Task: estimate the DFT (r2SCAN) result for GaIn5P2Sb4 (space group #25).
Answer: lattice constant a 4.424 Å, lattice constant b 4.438 Å and lattice constant c 18.82 Å

Q: What does DFT (r2SCAN) give for BiSr4Te2Br (space group #139)?
A: The lattice constant a is 6.675 Å and the lattice constant c is 13.49 Å.

Q: What does DFT (PBEsol) give for a dysprosium substitutional on yttrium in Ni3Pt2Y (space group #191) (1-in-6 replacement)?
A: The lattice constant a is 5.015 Å, the lattice constant c is 4.129 Å, the mean distance from the doped site to its 18 nearest neighbours is 3.130 Å and the change in volume per atom is -0.001 %.

Q: What does DFT (r2SCAN) give for CuSc4Te (space group #11)?
A: The lattice constant a is 5.759 Å, the lattice constant b is 6.031 Å, the lattice constant c is 8.058 Å and the β of the conventional cell is 109.9 °.

Q: What does DFT (PBEsol) give for a (11-20)-oriented film of BiGa4In (roughly 7 angstroms thick)?
A: The lattice constant a is 6.630 Å, the lattice constant b is 8.287 Å, the mean distance to the nearest neighbour is 2.855 Å and the height between the outermost atoms is 4.969 Å.

Q: What does DFT (r2SCAN) give for a tin substitutional on aluminum (9-fold site) in Al3Pd (space group #62) (1-in-24 replacement)?
A: The lattice constant a is 6.654 Å, the lattice constant b is 7.852 Å, the lattice constant c is 5.038 Å, the mean distance from the doped site to its 9 nearest neighbours is 2.867 Å and the change in volume per atom is 1.481 %.

Task: estimate the DFT (r2SCAN) result for As substituting for N (site 1 of 4) in In5Ga2N7 (space group I-4m2) (7.14% As).
Answer: lattice constant a 3.482 Å, lattice constant c 34.56 Å, mean distance from the doped site to its 4 nearest neighbours 2.471 Å and change in volume per atom 4.701 %

Q: What does DFT (r2SCAN) give for a cadmium substitutional on palladium in Sn2Pd4Ca (space group #140) (1-in-16 replacement)?
A: The lattice constant a is 8.071 Å, the lattice constant c is 8.555 Å, the mean distance from the doped site to its 11 nearest neighbours is 2.952 Å and the change in volume per atom is 1.605 %.

Q: What does DFT (r2SCAN) give for a phosphorus substitutional on sulfur in a sheet of MnS2 (1-in-24 replacement)?
A: The lattice constant a is 3.349 Å, the height between the outermost atoms is 2.722 Å, the mean distance from the doped site to its 3 nearest neighbours is 2.361 Å and the change in area per atom is -0.911 %.

Task: estimate the DFT (PBEsol) result for AgZr4 (space group #139).
Answer: lattice constant a 3.156 Å, lattice constant c 21.16 Å, density 7.453 g/cm³, mean distance to the nearest neighbour 3.045 Å and shortest distance between two atoms 2.989 Å

Q: What does DFT (r2SCAN) give for an arsenic substitutional on antimony (site 4 of 6) in Al3GaIn2Sb6 (space group #6) (1-in-24 replacement)?
A: The lattice constant a is 7.681 Å, the lattice constant b is 4.431 Å, the lattice constant c is 10.87 Å, the mean distance from the doped site to its 4 nearest neighbours is 2.552 Å and the change in volume per atom is -0.990 %.

Q: What does DFT (r2SCAN) give for a titanium substitutional on calcium in BiPd6Ca (space group #123) (1-in-4 replacement)?
A: The lattice constant a is 4.071 Å, the lattice constant c is 8.120 Å, the mean distance from the doped site to its 12 nearest neighbours is 2.782 Å and the change in volume per atom is -1.818 %.

Task: estimate the DFT (PBEsol) result for a germanium substitutional on arsenic in ordered In0.5Ga0.5As0.5Sb0.5 (space group #24) (12.5% Ge-doped).
Answer: lattice constant a 6.085 Å, lattice constant b 6.087 Å, lattice constant c 12.21 Å, mean distance from the doped site to its 4 nearest neighbours 2.536 Å and change in volume per atom 0.009 %

Task: estimate the DFT (r2SCAN) result for a phosphorus substitutional on tellurium in Zn2CdS2Te (space group #44) (1-in-5 replacement).
Answer: lattice constant a 3.933 Å, lattice constant b 12.35 Å, lattice constant c 5.785 Å, mean distance from the doped site to its 4 nearest neighbours 2.450 Å and change in volume per atom -2.588 %

Task: estimate the DFT (PBEsol) result for a tungsten substitutional on plutonium in PuSb (space group #225) (12.5% W-doped).
Answer: lattice constant a 6.060 Å, mean distance from the doped site to its 6 nearest neighbours 2.843 Å and change in volume per atom -4.619 %

Task: estimate the DFT (r2SCAN) result for an aluminum substitutional on gallium in GaCo2Ir2Mn2Si (space group #115) (1-in-4 replacement).
Answer: lattice constant a 4.135 Å, lattice constant c 5.882 Å, mean distance from the doped site to its 8 nearest neighbours 2.559 Å and change in volume per atom -0.127 %

Q: What does DFT (PBEsol) give for a lead substitutional on silicon in orthorhombic PtSi (12.5% Pb-doped)?
A: The lattice constant a is 5.762 Å, the lattice constant b is 3.613 Å, the lattice constant c is 6.046 Å, the mean distance from the doped site to its 8 nearest neighbours is 2.811 Å and the change in volume per atom is 5.660 %.

Task: estimate the DFT (PBEsol) result for a titanium substitutional on niobium in Ir2FeNb (space group #123) (1-in-8 replacement).
Answer: lattice constant a 3.831 Å, lattice constant c 3.756 Å, mean distance from the doped site to its 12 nearest neighbours 2.681 Å and change in volume per atom -0.340 %

Q: What does DFT (r2SCAN) give for TiVMo2O10 (space group P4)?
A: The lattice constant a is 6.719 Å and the lattice constant c is 4.063 Å.

Task: estimate the DFT (r2SCAN) result for tantalum on a lattice site in fcc Ir (space group #225) (1-in-27 replacement).
Answer: lattice constant a 3.853 Å, mean distance from the doped site to its 12 nearest neighbours 2.703 Å and change in volume per atom 0.723 %

Task: estimate the DFT (r2SCAN) result for Pb substituting for Ga in LaGa2 (space group Fd-3m) (25% Pb).
Answer: lattice constant a 8.509 Å, mean distance from the doped site to its 6 nearest neighbours 3.210 Å and change in volume per atom 15.44 %

Q: What does HSE06+D3 give for InSiTe3 (space group #12)?
A: The lattice constant a is 7.044 Å, the lattice constant b is 12.21 Å, the lattice constant c is 7.778 Å, the density is 5.473 g/cm³, the mean distance to the nearest neighbour is 2.561 Å and the β of the conventional cell is 107.4 °.

Q: What does DFT (r2SCAN) give for ordered TaW0.5Mo2.5N4 (space group #156)?
A: The lattice constant a is 2.856 Å and the lattice constant c is 23.05 Å.

Task: estimate the DFT (r2SCAN) result for Zn2La2AsSbO2 (space group #99).
Answer: lattice constant a 4.158 Å and lattice constant c 9.363 Å

Q: What does DFT (r2SCAN) give for an aluminum substitutional on boron in H4CuBO4Cl (space group #85) (1-in-4 replacement)?
A: The lattice constant a is 6.225 Å, the lattice constant c is 5.721 Å, the mean distance from the doped site to its 4 nearest neighbours is 1.747 Å and the change in volume per atom is 3.998 %.

Q: What does DFT (r2SCAN) give for ZnNiY2O6 (space group #148)?
A: The lattice constant a is 5.432 Å and the lattice constant c is 12.55 Å.

Task: estimate the r2SCAN+rVV10 result for I substituting for S (next to 2 Pd and 1 S) in PtPdS4 (space group P21/c) (3.12% I).
Answer: lattice constant a 7.957 Å, lattice constant b 5.452 Å, lattice constant c 5.551 Å, mean distance from the doped site to its 3 nearest neighbours 2.678 Å and change in volume per atom 2.480 %

Task: estimate the DFT (PBEsol) result for Co3RuSc4 (space group #123).
Answer: lattice constant a 3.104 Å and lattice constant c 12.34 Å

Task: estimate the DFT (r2SCAN) result for Ni4IrCa2Sb3 (space group #21).
Answer: lattice constant a 5.929 Å, lattice constant b 5.935 Å and lattice constant c 10.46 Å

Task: estimate the DFT (PBEsol) result for ordered YCu2Sn0.5Ge1.5 (space group #21).
Answer: lattice constant a 5.774 Å, lattice constant b 5.786 Å and lattice constant c 10.32 Å

Task: estimate the DFT (r2SCAN) result for a mercury substitutional on zinc in ZnCdMgSe3 (space group #8) (1-in-6 replacement).
Answer: lattice constant a 13.93 Å, lattice constant b 4.195 Å, lattice constant c 5.949 Å, mean distance from the doped site to its 4 nearest neighbours 2.665 Å and change in volume per atom 1.443 %

Task: estimate the DFT (r2SCAN) result for Al8Ir2W (space group #71).
Answer: lattice constant a 4.063 Å, lattice constant b 7.402 Å, lattice constant c 11.02 Å, density 7.860 g/cm³, mean distance to the nearest neighbour 2.597 Å and shortest distance between two atoms 2.588 Å